## tetragonal LaC2 (I4/mmm)
r²SCAN results
E_f: -0.3 eV per atom
experiment: formation enthalpy -17 kcal/mol (298 K)

## CaZn3Pt4O12 (Im-3)
r²SCAN results
E_f: -1.1 eV per atom